| crystal | symmetry | system | method | remark | result |
|---|---|---|---|---|---|
| Au$_{3}$Pt(110) surface | Pmmm | t$_{film}$ = 7.0 Å | r²SCAN | - | mean nearest-neighbour (NN) spacing 2.810 angstrom; slab thickness between the outermost nuclei 4.856 angstrom; shortest interatomic distance 2.737 angstrom |
| ZnCuPdLa | R3m | - | GGA-PBEsol | - | density of states within about 0.4 eV of the Fermi energy 0.594 states/eV per atom |
| W$_{3}$V$_{2}$Nb$_{3}$ | Cmmm | - | rVV10 | - | density of states within about 0.4 eV of the Fermi energy 1.120 states/eV per atom; E$_{mix}$ (ref. V$_{5}$W$_{3}$ and Nb$_{5}$W$_{3}$, both Cmmm) 25.90 meV/atom |
| AlTi$_{2}$HfN | Cmcm | neutral titanium vacancy, 30-site supercell | GGA-PBEsol | - | density of states within about 0.4 eV of the Fermi energy 0.628 states/eV per atom |
| AlNbZrC(10-10) surface | P-3m1 | t$_{film}$ = 8.3 Å | r²SCAN | - | mean nearest-neighbour (NN) spacing 2.338 angstrom; slab thickness between the outermost nuclei 6.968 angstrom; shortest interatomic distance 2.138 angstrom |
| GaIn$_{5}$P$_{5}$As | P3m1 | germanium replacing phosphorus (site 4 of 5), 1 of 20 replaced | r²SCAN | - | lattice parameter along the a axis 4.146 angstrom; lattice parameter c 20.46 angstrom; mean dopant–neighbour distance over the 4 closest atoms 2.587 angstrom; relative change in volume per atom 0.438 % |
| SnCsSb | C2/m | - | PET-MAD-S 1.6 (machine-learned potential) | - | V/N 42.6 Å³/atom |
| Au$_{2}$RhY | P4/mmm | neutral interstitial boron, pure-element reservoirs, 32-atom supercell | r²SCAN+SOC | doubtful: it includes the strain energy of another functional's geometry | defect formation enthalpy ΔH$_{f}$ 1.04 eV |
| In$_{2}$Sb$_{4}$Se$_{4}$Te$_{5}$ | Cm | free-standing 2D crystal, layer count 1 | PBEsol+D3(BJ) | doubtful | ionization potential (IP) 5.03 eV |
| nickel monogermanide (NiGe) | P4/nmm | copper replacing nickel, 1 of 16 replaced | r²SCAN | - | substitutional energy 1.00 eV |
| Ni$_{3}$Fe$_{4}$(11-20) surface | R3m | t$_{film}$ = 3.7 Å | r²SCAN | - | total magnetic moment per atom 2.08 μ_B/atom |
| BiMnSe$_{2}$Br | Pnma | - | HSE06 | not the ground state | V/N 26.7 Å³/atom |